Task: estimate the r2SCAN+rVV10 result for the (211) surface of SrB4 (space group P4/mbm).
Answer: work function 3.44 eV

Q: What does G0W0@r2SCAN (with r2SCAN's spin-orbit coupling added) give for ZnIn2SnO6 (space group R3)?
A: The calculated least direct gap by G0W0 with spin-orbit coupling is 3.37 eV and the calculated excess of the least direct gap over the band gap by G0W0 with spin-orbit coupling is 0.05 eV.

Q: What does HSE06 give for Sr4CoNbO8 (space group Cmmm)?
A: The calculated least direct gap is 3.69 eV.

Task: estimate the r²SCAN result for GdWO4Br (space group P-1).
Answer: volume 18.3 Å³/atom

Q: What does the study of adsorption in HSE06+D4 (starting from r2SCAN's structures) give for the (010) surface of CuPtAsS2 (space group Cmc21) (remark: at this coverage)?
A: The adsorption energy of H by HSE06+D4 is 0.56 eV and the adsorption energy of H less that of S by HSE06+D4 is -0.06 eV.

Task: estimate the r2SCAN+rVV10 result for As2Te3O11 (space group P-1).
Answer: net moment 0.00 μB/atom

Q: What does the study of doping limits (r2SCAN, against HSE06's band edges) give for CuMg2GaS4 (space group I-42m)?
A: The n-type doping limit below the conduction-band bottom is 0.84 eV and the p-type doping limit above the valence-band top is 0.74 eV.

Task: estimate the r²SCAN result for La2Al3Si (space group P6/mmm).
Answer: density 4.39 g/cm³, energy above competing phases 2 meV/atom, cohesive energy 4.53 eV/atom and states at Fermi level 0.39 per eV per atom

Q: What does r²SCAN give for the (100) surface of Sm3NS3 (space group Pnma)?
A: The surface energy is 0.49 J/m2.

Q: What does r²SCAN give for the (110) surface of WMo (space group Fd-3m)?
A: The surface energy is 3.28 J/m2.

Q: What does HSE06 give for ZnInAsSe (space group R3m)?
A: The calculated least direct gap is 0.95 eV, the density is 5.32 g/cm³ and the energy above competing phases is 46 meV/atom.

Q: What does r²SCAN give for La3ZrIn12 (space group P4/mmm)?
A: The density is 7.57 g/cm³, the energy above competing phases is 17 meV/atom, the cohesive energy is 3.41 eV/atom and the states at Fermi level is 0.44 per eV per atom.

Q: What does optB86b-vdW give for Ag2HgSe2 (space group P21/c)?
A: The net moment is 0.00 μB/atom.

Task: estimate the r²SCAN result for the (11-20) surface of HoInO3 (space group P63cm) (remark: 4f levels left out).
Answer: ionization energy 6.00 eV

Task: estimate the a fit to the RPA's screening (on r2SCAN's bands) result for In3GaSb4 (space group I-42m).
Answer: inverse range of the screening 1.11 Å⁻¹

Task: estimate the r²SCAN result for the (112) surface of Nb3Sb2Te5 (space group P42/mnm).
Answer: surface energy 0.87 J/m2

Task: estimate the HSE06 result for Cu2CdGeTe2S2 (space group C2).
Answer: calculated band gap 1.09 eV

Q: What does r²SCAN give for MnBO3 (space group C2/c)?
A: The density is 4.17 g/cm³, the energy above competing phases is 8 meV/atom and the cohesive energy is 5.91 eV/atom.

Q: What does r²SCAN give for the (01-13) surface of Cs2BaP2O6 (space group R-3m)?
A: The surface energy is 0.58 J/m2.

Q: What does r2SCAN+rVV10 give for the (001) surface of Ba(N3)2 (space group P21/m)?
A: The semilocal electron affinity is 2.01 eV and the semilocal ionisation energy is 6.23 eV.

Q: What does r2SCAN+rVV10 give for LiLaBi (space group P63/mmc)?
A: The density is 7.30 g/cm³, the energy above competing phases is 6 meV/atom, the cohesive energy is 3.70 eV/atom and the states at Fermi level is 0.65 per eV per atom.

Task: estimate the r²SCAN result for the (110) surface of Te2SeO7 (space group Pmn21).
Answer: surface energy 0.32 J/m2

Q: What does r²SCAN give for the (201) surface of Rb3Au7 (space group Cmmm)?
A: The work function is 2.94 eV.

Q: What does r²SCAN give for Y6As5Se (space group C2/m)?
A: The net moment is 0.00 μB/atom.